Computed values

r2SCAN+rVV10 run on (NH2 + H)/GaN(10-10) (1 NH2 per top Ga site, 1 H per top N site), etch step *Ga + *NH + HF(g) + H2O(g) → *Ga-F + *NH-H + H2O(g) (HF splitting its H-F bond over Ga and NH, with H2O as the proton's relay), periodic slab with a lateral area of 0.99 nm² finished: E_HOMO of the reacted slab (E_vac = 0, any gas product removed) = -5.41 eV, position of the slab's lowest empty electronic level after the step and loss of any gaseous product (vacuum level set to zero) = -2.88 eV, dipole moment change Δμ_z per cell (z pointing out of the surface, after minus before the step, any volatile product removed) = -0.18 e Å
r2SCAN+rVV10 run on (101) surface of α-cristobalite SiO2 with 4.9 Q³ silanols per nm², reaction O-H* + BCl3 + MeNH2 → O-BCl2* + MeNH2·HCl (first ligand exchange), periodic cell with a 1.63 nm² cross section finished: E_HOMO − E_vac of the slab before the reaction step = -8.31 eV, vacuum-referenced LUMO level of the slab prior to the reaction = -1.59 eV, vacuum-referenced highest occupied level of the reacted slab once any volatile product has desorbed = -8.07 eV, slab ε_LUMO referenced to the vacuum level (after the step, any evolved gas removed) = -1.74 eV
r2SCAN+rVV10 run on β-Si3N4(0001) with 6.0 NH2 and 6.0 NH per nm², reaction N-SiH2(NHtBu)* + H → N-SiH2* + tBuNH2 (ligand's removal by a hydrogen atom; following N-H* + SiH2(NHtBu)2 → N-SiH2(NHtBu)* + tBuNH2; the grafted Si is bonded to one NH of the surface), 1.50 nm² cell finished: E_HOMO − E_vac of the slab before the reaction step = -4.35 eV, vacuum-referenced LUMO level of the slab prior to the reaction = -0.59 eV
r2SCAN+rVV10 run on (2×1)-reconstructed diamond(100), dimer atoms each terminated by one F, etch step (*C)2(*CF)CF + HF(g) → (*C)2CF2 + *CHF (HF breaking the C-C dimer bond), periodic slab with a lateral area of 1.01 nm² (remark: its k-points omit Γ, so the gap may be too wide) finished: E_HOMO − E_vac of the slab before reaction = -8.62 eV, E_LUMO − E_vac of the slab before reaction = -4.48 eV
r2SCAN+rVV10 run on clean GaP(110), reaction Be (adatom) + Ga (top layer) → Be (top layer) + Ga (adatom) (incorporation of an adatom), 1.25 nm² cell (remark: its k-points omit Γ, so the gap may be too wide) finished: highest occupied level of the slab (with Be as an adatom, relative to vacuum) = -5.30 eV, lowest unoccupied level of the slab (with Be as an adatom, relative to vacuum) = -3.83 eV, highest occupied level of the slab (with Be in the top layer, and the Ga atom that it displaced as an adatom nearby, relative to vacuum) = -5.43 eV, lowest unoccupied level of the slab (with Be in the top layer, and the Ga atom that it displaced as an adatom nearby, relative to vacuum) = -3.72 eV
r2SCAN+rVV10 run on clean (110)-oriented GaP surface, reaction Te (adatom) + P (top layer) → Te (top layer) + P (adatom) (incorporation of an adatom), periodic cell with a 1.25 nm² cross section (remark: its k-points omit Γ, so the gap may be too wide) finished: highest occupied level of the slab (with Te as an adatom, relative to vacuum) = -5.73 eV, lowest unoccupied level of the slab (with Te as an adatom, relative to vacuum) = -3.96 eV, highest occupied level of the slab (with Te in the top layer, and the P atom that it displaced as an adatom nearby, relative to vacuum) = -5.59 eV, lowest unoccupied level of the slab (with Te in the top layer, and the P atom that it displaced as an adatom nearby, relative to vacuum) = -3.97 eV
r2SCAN+rVV10 run on m-HfO2(-111) surface, adsorbate-free, reaction H2O → OH* + H* (dissociative adsorption), periodic cell with a 1.31 nm² cross section finished: E_HOMO − E_vac of the slab before the reaction step = -6.86 eV, vacuum-referenced LUMO level of the slab prior to the reaction = -2.34 eV, surface-normal dipole of the simulation cell at the TS minus that of the surface before reaction (positive outwards) = 0.15 e Å
r2SCAN+rVV10 run on clean β-Ga2O3(010) surface, etch step *Ga + *OH + HBr(g) → *Ga-Br + H2O(g) (HBr turning OH into H2O; once the site has reacted with 1 HBr), periodic slab with a lateral area of 1.37 nm² (remark: the surface is metastable, as it has a lower form) finished: E_HOMO of the reacted slab (E_vac = 0, any gas product removed) = -6.67 eV, position of the slab's lowest empty electronic level after the step and loss of any gaseous product (vacuum level set to zero) = -4.83 eV, dipole moment change Δμ_z per cell (z pointing out of the surface, after minus before the step, any volatile product removed) = -0.13 e Å
r2SCAN+rVV10 run on Si(110) surface with each topmost Si atom bonded to one H atom, etch step (*Si)(*SiH)2Si• + PF5(g) → (*Si)(*SiH)2SiF + PF4(g) (the dangling bond taking F from PF5), periodic slab with a lateral area of 1.25 nm² (remark: its k-points omit Γ, so the gap may be too wide) finished: E_HOMO − E_vac of the slab before reaction = -5.07 eV, E_LUMO − E_vac of the slab before reaction = -3.87 eV, E_HOMO of the reacted slab (E_vac = 0, any gas product removed) = -5.45 eV
r2SCAN+rVV10 run on ZnF2 (101), lateral cell area of 1.32 nm² finished: HOMO level of the slab relative to vacuum = -8.14 eV, conduction band minimum of the slab relative to vacuum = -4.18 eV
r2SCAN+rVV10 run on hydroxylated α-Al2O3(0001) (15.3 bridging OH nm⁻²), reaction O-Ta(NtBu)(NEt2)2* + H2O → O-Ta(NtBu)(NEt2)(OH)* + HNEt2 (co-reactant's ligand exchange; following O-H* + Ta(NtBu)(NEt2)3 → O-Ta(NtBu)(NEt2)2* + HNEt2; the grafted Ta is bonded to one O and two OH of the surface), periodic cell with a 1.37 nm² cross section finished: vacuum-referenced highest occupied level of the reacted slab once any volatile product has desorbed = -4.88 eV, slab ε_LUMO referenced to the vacuum level (after the step, any evolved gas removed) = -0.78 eV, change in slab dipole per cell along the outward normal from before to after the step, once any volatile product has left = 0.31 e Å
r2SCAN+rVV10 run on Ge(111), with one H on each top Ge atom, etch step (*Ge)2GeF2 + F2(g) → (*Ge)GeF3 + *GeF (F2 breaking the Ge-Ge back bond; once the site has reacted with 1 HF), 1.25 nm² cell (remark: its k-points omit Γ, so the gap may be too wide) finished: E_HOMO − E_vac of the slab before reaction = -5.20 eV, E_LUMO − E_vac of the slab before reaction = -3.65 eV